| formula | space group | case | theory | remark | surface energy [J/m2] | experiment |
|---|---|---|---|---|---|---|
| GaAl4As5 | Imm2 | (100) surface, 6.1 Å film | MACE-MPA-0 (machine-learned potential) | - | 0.64 | - |
| TiSiN2O | Cc | (010) surface, 8.7 Å film | PW91 | doubtful: it includes the strain energy of another functional's geometry | 1.60 | - |
| (001)-oriented Au₂Mn surface | I4/mmm | 12.9 Å film | PBEsol | - | 1.63 | - |
| alpha-cristobalite SiO2 | P43212 | (001) surface, 7.0 Å film | LDA | doubtful: it includes the strain energy of another functional's geometry | 2.19 | SiO2 (phase not stated): mean surface energy 0.307 J/m² (silica) |
| (110)-oriented ZnSnMg₂O₄ surface | I4mm | 4.3 Å film | SevenNet-l3i5 (machine-learned potential) | - | 0.29 | - |
| Ti4NbRu5 | P4/m | (101) surface, 8.4 Å film | MACE-MPA-0 (machine-learned potential) | - | 2.56 | - |
| (0001)-oriented hcp indium surface | - | 7.9 Å film | PET-OMat-S (machine-learned potential) | - | 0.21 | In (I4/mmm): mean surface energy 0.63 J/m² (generally measured just below the melting point) |
| (112̄0)-oriented AgCo surface | P6̄m2 | 6.7 Å film | LDA | doubtful: it includes the strain energy of another functional's geometry | 1.70 | - |
| (001)-oriented rock-salt sodium chloride surface | - | 8.4 Å film | PBE | doubtful: it includes the strain energy of another functional's geometry | 0.13 | surface energy 0.3 J/m² ((001) face, extrapolated to 0 K, cleavage or contact angle) |
| (101̄0)-oriented AlScN₂ surface | R3̄m | 3.5 Å film | PET-MAD-S 1.6 (machine-learned potential) | - | 2.44 | - |
| ilmenite-type MgGeO3 | R-3 | (11-20) surface, 9.9 Å film | SevenNet-l3i5 (machine-learned potential) | - | 1.30 | - |
| (001)-oriented face-centered cubic copper surface | - | 10.9 Å film | EAM (force field) | - | 1.29 | Cu (Fm-3m): mean surface energy 1.78 J/m² |